First-principles data

PBE run on Se3TeZn4 in P-43m, at 2 GPa finished: frequency of the lowest Γ-point optical mode (negative values denote imaginary frequencies) = 64.43 cm^-1, double refraction (ne − no) = 0.000
PET-OMat-S (machine-learned potential) run on Ge3Si5 in Cm, uniaxial strain ε = -1.5% along [100] finished: frequency of the lowest Γ-point optical mode (negative values denote imaginary frequencies) = 77.50 cm^-1
LDA run on L10 AlTi finished: frequency of the lowest Γ-point optical mode (negative values denote imaginary frequencies) = 271.6 cm^-1
PET-OMat-S (machine-learned potential) run on SeSn in P63/mmc finished: frequency of the lowest Γ-point optical mode (negative values denote imaginary frequencies) = -60.83 cm^-1